HSE06 run on monoclinic HfO2 [P21/c], La on Hf's site, charge 0, spin 1/2, about C1 symmetry, nucleus: Hf with 7 O at 2.02 to 2.29 Å, 3.89 Å from the atom with the most spin (remark: the isotropic part lacks core polarization) finished: smallest-magnitude principal value of the ¹⁷⁷Hf hyperfine tensor = 0.30 MHz, principal component of A(¹⁷⁷Hf) with the second-largest magnitude = 0.44 MHz, ¹⁷⁷Hf principal hyperfine coupling constant (largest in magnitude) = 9.84 MHz